Computed values

| Formula | System | Theory | Remark | Result |
|---|---|---|---|---|
| amorphous SiO2 with 4.1 OH/nm² | MoCl5 adsorbed on a full inhibitor layer of (dimethylamino)dimethyl(octyl)silane (bound by SiMe2(nOct)(NMe2) + H* → SiC10H23* + C2H7N; 2.8 per nm²), cell footprint 1.45 nm², gas pressure set to 10 Pa | transition-state theory on rev-vdW-DF2//r2SCAN+rVV10 | not checked against measurements; one patch of a glass that a learned potential made; the slab has a lower form; with estimated vibrations | log10 of the equilibrium fractional coverage by the intact molecule, ignoring reactions (400 °C) -7.6 |
| pristine Ru(0001) | RuO4 adsorbed on a full inhibitor layer of octylphosphonic acid (bound by OctPO3H2 → PC8H18O3* + ½ H2; 5.7 per nm²), cell footprint 1.57 nm², gas pressure set to 10 Pa | transition-state theory on r2SCAN+rVV10 | not checked against measurements; with estimated vibrations | log10 of the equilibrium fractional coverage by the intact molecule, ignoring reactions (250 °C) -3.2 |
| amorphous HfO2 with 6.7 OH/nm² | H2O adsorbed on a full inhibitor layer of butyltrihydroxysilane (bound by Si(nBu)(OH)3 + OH* → SiC4H11O3* + H2O; 4.2 per nm²), cell footprint 1.19 nm², gas pressure set to 10 Pa | transition-state theory on r2SCAN+rVV10 | this method missed its lab check on layers' densities and losses; one patch of a glass that a learned potential made; the reference surface relaxed to a lower form | log10 of the equilibrium fractional coverage by the intact molecule, ignoring reactions (250 °C) -4.2 |
| pristine Cu(111) | bis(acetylacetonato)dicarbonylruthenium adsorbed on a full inhibitor layer of butanethiol (bound by BuSH → C4H9S* + ½ H2; 6.1 per nm²), less one molecule per cell,, cell footprint 1.48 nm², gas pressure set to 10 Pa | transition-state theory on r2SCAN+rVV10 | not checked against measurements; with estimated vibrations | log10 of the equilibrium fractional coverage by the intact molecule, ignoring reactions (250 °C) -6.9 |
| amorphous Al2O3 with a surface F density of 7.2 nm⁻² | tetrakis(tert-butoxo)hafnium adsorbed, cell footprint 2.22 nm², gas pressure set to 10 Pa | transition-state theory on r2SCAN+rVV10 | not checked against measurements; includes a rearrangement of the surface; one patch of a glass that a learned potential made; the slab has a lower form | log10 of the equilibrium fractional coverage by the intact molecule, ignoring reactions (250 °C) 0.0 |
| pristine W(110) | tricarbonyl(cycloheptatriene)molybdenum adsorbed on a full inhibitor layer of butanethiol (bound by BuSH → C4H9S* + ½ H2; 6.1 per nm²), cell footprint 1.48 nm², gas pressure set to 10 Pa | transition-state theory on rev-vdW-DF2//r2SCAN+rVV10 | not checked against measurements; its electronic state is in doubt; with estimated vibrations | log10 of the equilibrium fractional coverage by the intact molecule, ignoring reactions (250 °C) -11.2 |
| amorphous MoO3 with 4.1 OH per nm² (a model of molybdenum's native oxide) | H2 adsorbed on a full inhibitor layer of acetic acid (bound by AcOH + OH* → C2H3O2* + H2O; 4.1 per nm²), 1.46 nm² cell, gas at 10 Pa | transition-state theory on ωB97M-V//r2SCAN+rVV10 | r2SCAN+rVV10 missed its lab check on layers' densities and losses; one patch of a glass that a learned potential made; the reference surface relaxed to a lower form | log10 of the equilibrium fractional coverage by the intact molecule, ignoring reactions (250 °C) -7.7 |
| bare TiN(100) slab | H2 adsorbed on a full inhibitor layer of trichloro(propyl)silane (bound by Si(nPr)Cl3 → SiC3H7Cl2* + Cl*; 1.7 per nm²), cell footprint 1.78 nm², gas pressure set to 10 Pa | transition-state theory on r2SCAN+rVV10 | this method missed its lab check on layers' densities and losses | log10 of the equilibrium fractional coverage by the intact molecule, ignoring reactions (250 °C) -7.4 |
| hydroxylated monoclinic ZrO2(-111), with 4.5 bridging OH per nm², carrying the product of O-H* + Ru(PhEt)(Et-chd) → O-Ru(PhEt)(Et-chd·H)* | H2 adsorbed, 1.33 nm² cell, gas at 10 Pa | transition-state theory on HSE06-D3(BJ)//r2SCAN+rVV10 | not checked against measurements | log10 of the equilibrium fractional coverage by the intact molecule, ignoring reactions (250 °C) -7.3 |
| β-Si3N4(0001) covered with Cl (6.0 nm⁻²) and NH (6.0 nm⁻²) | bis(ethylcyclopentadienyl)ruthenium adsorbed, cell footprint 1.50 nm², gas pressure set to 10 Pa | transition-state theory on rev-vdW-DF2//r2SCAN+rVV10 | not checked against measurements | log10 of the equilibrium fractional coverage by the intact molecule, ignoring reactions (250 °C) -8.9 |
| bare W-terminated (0001) WC | tetrakis(dimethylamido)hafnium adsorbed on a full inhibitor layer of (dimethylamino)trimethylsilane (bound by SiMe3(NMe2) → SiC4H12N* + CH3*; 1.1 per nm²), cell footprint 0.88 nm², gas pressure set to 10 Pa | transition-state theory on r2SCAN+rVV10 | not checked against measurements; with estimated vibrations | log10 of the equilibrium fractional coverage by the intact molecule, ignoring reactions (250 °C) -6.3 |
| distorted cubic TaN(100), bare | aniline adsorbed, cell footprint 1.54 nm², gas pressure set to 10 Pa | transition-state theory on rev-vdW-DF2//r2SCAN+rVV10 | not checked against measurements; a structure isn't fully relaxed; its electronic state is in doubt; the ideal slab's distortion is peculiar to this cell | log10 of the equilibrium fractional coverage by the intact molecule, ignoring reactions (250 °C) 0.0 |
| bare Mo(110) | MoCl5 adsorbed on a full inhibitor layer of phenylphosphonic acid (bound by PhPO3H2 → PC6H6O3* + ½ H2; 2.0 per nm²), less one molecule per cell,, 1.54 nm² cell, gas at 10 Pa | transition-state theory on rev-vdW-DF2//r2SCAN+rVV10 | not checked against measurements; its electronic state is in doubt; with estimated vibrations | log10 of the equilibrium fractional coverage by the intact molecule, ignoring reactions (400 °C) 0.0 |
| native oxide of tungsten, modeled as amorphous WO3 with 4.1 OH per nm² | HfCl4 adsorbed on a full inhibitor layer of butylphosphonic acid (bound by BuPO3H2 + OH* → PC4H10O3* + H2O; 1.4 per nm²), less one molecule per cell,, cell footprint 1.46 nm², gas pressure set to 10 Pa | transition-state theory on optB88-vdW//r2SCAN+rVV10 | not checked against measurements; one patch of a glass that a learned potential made; with estimated vibrations | log10 of the equilibrium fractional coverage by the intact molecule, ignoring reactions (250 °C) -2.3 |
| AlN(0001), with NH2 on three in four of the top Al atoms and NH3 on the rest, carrying the product of N-H* + Ru(acac)3 → N-Ru(acac)2* + Hacac | H2 adsorbed, 1.00 nm² cell, gas at 10 Pa | transition-state theory on rev-vdW-DF2//r2SCAN+rVV10 | not checked against measurements; the polar slab has an unscreened field; the precursor's own reaction is doubtful | log10 of the equilibrium fractional coverage by the intact molecule, ignoring reactions (250 °C) -8.1 |
| bare Ir(111) | MoO2Cl2 adsorbed on a full inhibitor layer of aniline (bound by aniline → aniline*; 1.3 per nm²), 1.59 nm² cell, gas at 10 Pa | transition-state theory on r2SCAN+rVV10 | not checked against measurements; with estimated vibrations | log10 of the equilibrium fractional coverage by the intact molecule, ignoring reactions (400 °C) 0.0 |
| bare Rh(111) | MoOCl4 adsorbed, 0.99 nm² cell, gas at 10 Pa | transition-state theory on r2SCAN+rVV10 | a lower, reacted state exists; r2SCAN+rVV10's magnetism here may be an artefact | log10 of the equilibrium fractional coverage by the intact molecule, ignoring reactions (250 °C) 0.0 |